{"compound": "β-Si3N4(0001) with 6.0 F and 6.0 NH per nm²", "system": "recoil ejection of SiF from the surface, recoil: 21.86 eV to whole SiF, direction: outward normal, Si-N bonds to surface: 3, depth of group's Si below highest atom: 1.28 Å, cell: 1.50 nm², temperature: 0 K, one trajectory", "method": "r2SCAN molecular dynamics", "net restoring force F acting on the recoiling SiF at 5.73 fs [eV/Å]": 7.75, "net restoring force F acting on the recoiling SiF at 11.63 fs [eV/Å]": 9.38, "net restoring force F acting on the recoiling SiF at 19.05 fs [eV/Å]": 7.57, "net restoring force F acting on the recoiling SiF at 27.44 fs [eV/Å]": 6.20, "net restoring force F acting on the recoiling SiF at 37.19 fs [eV/Å]": 5.05, "net restoring force F acting on the recoiling SiF at 52.19 fs [eV/Å]": 3.86}
{"compound": "Si(111) with one Si-H bond per outermost atom, of which 5.2 per nm² are converted to Si-F", "system": "recoil ejection of SiF from the surface, one run with SiF recoiling as a unit at an initial 7.459 eV along the outward normal, bound to the surface by 3 Si–Si bonds, its Si starting 1.62 Å below the uppermost atom, 1.15 nm² supercell at 0 K", "method": "r2SCAN molecular dynamics", "net restoring force F acting on the recoiling SiF at 10.3 fs [eV/Å]": 3.64, "net restoring force F acting on the recoiling SiF at 20.8 fs [eV/Å]": 4.72, "net restoring force F acting on the recoiling SiF at 34.3 fs [eV/Å]": 2.68, "net restoring force F acting on the recoiling SiF at 52.3 fs [eV/Å]": 1.03, "net restoring force F acting on the recoiling SiF at 76.3 fs [eV/Å]": 1.09, "net restoring force F acting on the recoiling SiF at 106.3 fs [eV/Å]": 0.58}